According to ωB97X-D3(BJ), gaseous GaH(NH3)⁻ (doublet, in loosely held pieces, anion of: amminehydridogallium) (remark: the ion is at best metastable) has a shortest Ga–H distance of 1.719 Å and a Ga-N internuclear distance of 3.194 Å.
At the ωB97X-D3(BJ) level, gaseous GaH2(OSiMe3)⁻ (doublet, anion of: dihydrido(trimethylsiloxo)gallium) shows a distance from the Ga centre to the nearest ligand H atom of 1.619 Å, a longest centre–ligand distance r_max(Ga–H) of 1.629 Å, a Ga-O internuclear distance of 1.902 Å, a H-Ga-H bond angle of 114 degrees, a smallest ∠(H–Ga–O) of 106 degrees and a max. bond angle H-Ga-O of 107 degrees.
According to ωB97X-D3(BJ), gaseous GaH3(OH2) (name: aquatrihydridogallium) has a distance from the Ga centre to the nearest ligand H atom of 1.567 Å, a longest centre–ligand distance r_max(Ga–H) of 1.578 Å, a Ga-O internuclear distance of 2.206 Å, a smallest ∠(H–Ga–H) of 118 degrees, a widest H–Ga–H angle of 119 degrees and a smallest ∠(H–Ga–O) of 94 degrees.
At the PBE0-D3(BJ) level, gaseous GaH2(OMe) shows a shortest Ga-H distance, centre to ligand of 1.539 Å, a longest Ga–H distance from central atom to ligand of 1.549 Å, a d(Ga-O), centre to ligand of 1.775 Å, a q_IAO of the central Ga of 0.75 e and a Q_Bader of the central Ga of 1.38 e.